| formula | case | functional | remark | result |
|---|---|---|---|---|
| SiClI2 adsorbed on Ni-terminated δ-Ni2Si(100) (axes b < a < c) | - | rev-vdW-DF2 | a bond is so stretched that an adsorbate may be little more than its pieces; some starts fell apart, so it may be short-lived | shortest Si-Ni distance (adsorbate Si, surface Ni) 2.16 angstrom; shortest I-Ni distance (adsorbate I, surface Ni) 2.58 angstrom; intramolecular Cl–Si bond length of the adsorbed species 2.08 angstrom; intramolecular Si–I bond length of the adsorbed species 2.62 angstrom |
| atomic Si adsorbed on Ni(111) | - | rev-vdW-DF2 | - | shortest Si-Ni distance (adsorbate Si, surface Ni) 2.21 angstrom |
| SiH3(NMe2) adsorbed on bare NiSi(010), in the setting Pnma, whose b is the shortest axis | molecular adsorbate, areal density 0.89 nm⁻² | r2SCAN+rVV10 | the thin slab distorts; the surface is metastable, as it has a lower form | shortest adsorbate–surface Si–Ni distance 2.21 angstrom; shortest adsorbate–surface N–Si distance 1.95 angstrom; shortest adsorbate–surface H–Ni distance 1.59 angstrom; maximum adsorption-induced Si–H bond length change 0.223 angstrom; maximum adsorption-induced Si–N bond length change 0.156 angstrom; maximum adsorption-induced C–N bond length change 0.035 angstrom |
| adsorbed Si atom on NiAl(110) with mixed Al–Ni termination | - | rev-vdW-DF2 | - | shortest Si-Ni distance (adsorbate Si, surface Ni) 2.27 angstrom; shortest Si-Al distance (adsorbate Si, surface Al) 2.59 angstrom |